| formula | space group | system | theory | remark | theoretical bandgap [eV] | lab value |
|---|---|---|---|---|---|---|
| InRh3 | Pmmn | (100)-oriented surface, 9.0 Å film | HSE06 | - | 0.0 | - |
| Pr2NBi | P4/nmm | - | HSEsol | - | 0.0 | - |
| CaAl4 | I4/mmm | (100) surface, 8.6 Å film | PBEsol+D4 | - | 0.0 | - |
| NTa | I41md | (110)-oriented surface, 5.1 Å film | HISS+SOC | - | 0.8 | bulk NTa (ε, hexagonal B35): band gap 0 eV (a metal, no gap) |
| Ti5In6 | Immm | (001) surface, 6.6 Å film | PBEsol | - | 0.0 | - |
| NiPV6 | P3 | - | PBEsol | - | 0.0 | - |
| Cu2Si2Yb | I4/mmm | (100)-oriented surface, 3.9 Å film | HSE06 | - | 0.0 | bulk Cu2Si2Yb (ThCr2Si2 type, I4/mmm): band gap 0 eV (a metal, no gap) |
| Ag2AsSbSr | P4/nmm | (100)-oriented surface, 6.9 Å film | HISS | - | 0.0 | - |
| BiCa2OSbSr2 | I4mm | - | HISS+SOC | - | 1.2 | - |
| Al2BaPdPt | Cmme | (110)-oriented surface, 6.7 Å film | HSE06 | - | 0.0 | - |
| CMo2 | Pnnm | (010)-oriented surface, 7.8 Å film | PBEsol | - | 0.0 | bulk CMo2 (hexagonal, L'3 type, P63/mmc): band gap 0 eV (a metal, no gap) |
| KPrTe4 | P4/nbm | - | HSE06 | doubtful | 0.9 | - |
| In6Sn | R-3 | (10-10) surface, 8.1 Å film | HSE06 | - | 0.0 | - |
| SbY2 | P4/nmm | (100)-oriented surface, 4.4 Å film | PBEsol | - | 0.0 | - |
| BaSr2Cu | R-3m | (11-20) surface, 6.5 Å film | MS1 | - | 0.0 | - |
| Co3Fe2Mn3 | Pmm2 | - | PBEsol | doubtful | 0.0 | - |
| Ca4GeS5 | - | (100) slab, about 9 Å thick (on the ordered crystal's own axes), with Zn for the outermost Ca | HSE06 | - | 3.0 | - |
| Ag3Au3In2 | P3m1 | (11-20)-oriented surface, 5.9 Å film | HSE06 | - | 0.0 | - |
| Br2CsI | R-3m | (10-10)-oriented surface, 11.1 Å film | HSE12 | - | 3.3 | - |
| AuCaZn3 | - | (100) slab, about 8 Å thick, with Ag for the outermost Au | PBEsol | - | 0.0 | - |
| In6Y | P4/nbm | (101)-oriented surface, 7.7 Å film | HISS | - | 0.0 | - |
| ordered W0.5Mo0.5S0.5Te1.5 | P21/m | two-dimensional structure, 1 layer | r2SCAN+rVV10 | - | 1.3 | - |
| Cu3Pd | I4/mmm | (100)-oriented surface, 9.2 Å film | HSE06 | - | 0.0 | bulk Cu3Pd (Fm-3m): band gap 0 eV (a metal, no gap) |
| NiTe4Y5 | I4/m | - | PBEsol | - | 0.0 | - |